First-principles data

Calculations on the gas-phase reaction TaCl4(OMe) → TaHCl4 + HCHO with CCSD(T)//PBE0-D3(BJ) (remark: not checked against measurements; the saddle lies below the separated products) yield a one-step enthalpy of the transition state relative to the reactants at 298 K of 221.3 kJ/mol. Calculations on the gas-phase abstraction Co(tmeda)Cl2 + SiH3 → Co(tmeda)Cl + SiH3Cl (tmeda: tetramethylethylenediamine) with ωB97M-V//ωB97X-D3(BJ) (remark: this method missed its lab check on activation energies; the saddle lies below the separated products) yield a transition-state enthalpy relative to the separated reactants at 298 K for the triplet pathway of -68.8 kJ/mol. Calculations on the gas-phase reaction Mg(NHMe)2 → MgH(NHMe) + HN=CH2 with PBE0-D3(BJ) (remark: not checked against measurements; the saddle lies below the separated products) yield a one-step enthalpy of the transition state relative to the reactants at 298 K of 129.3 kJ/mol and a ΔS‡ (298 K, 1 bar), one step of -10 J/(mol K). Calculations on the gas-phase reaction of CuCl with H2 giving the oxidative-addition product CuH2Cl with PW6B95-D3(BJ)//ωB97X-D3(BJ) (remark: the same calculation in ωB97M-V missed its lab check on activation energies) yield a transition-state enthalpy relative to the separated reactants at 298 K for the triplet pathway of 319.3 kJ/mol. Calculations on the gas-phase reaction GaH2(NEt2) → GaH + HNEt2 with ωB97M(2)//PBE0-D3(BJ) (remark: not checked against measurements) yield a one-step enthalpy of the transition state relative to the reactants at 298 K of 248.8 kJ/mol. Calculations on the gas-phase reaction Si(CH3)3(NHSi(CH3)3) + SiH(NH2)3 → SiH(CH3)3 + Si(CH3)3(NHSi(NH2)3) (second reactant: a molecular model of a hydride on nitride; surface modeled: silicon nitride) with r2SCAN-D4//ωB97X-D3(BJ) (remark: not checked against measurements) yield an activation enthalpy at 298 K relative to the separated reactants on the singlet surface of 127.1 kJ/mol. Calculations on the gas-phase oxidative addition Rh(Me-amd)(CO)2 + H2 → RhH2(Me-amd)(CO)2 (Me-amd: N,N'-dimethylacetamidinate) with r2SCAN-D4//ωB97X-D3(BJ) (remark: the same calculation in ωB97M-V missed its lab check on activation energies) yield an activation enthalpy at 298 K relative to the separated reactants on the singlet surface of 70.3 kJ/mol. Calculations on the gas-phase silylation Ru(C2H5)Cp(CO)2 + SiH4 → Ru(SiH3)Cp(CO)2 + C2H6 with PBE0-D3(BJ)//ωB97X-D3(BJ) (remark: not checked against measurements; part of the path wasn't followed, so the barrier may be higher) yield an activation enthalpy at 298 K relative to the separated reactants on the singlet surface of 137.9 kJ/mol.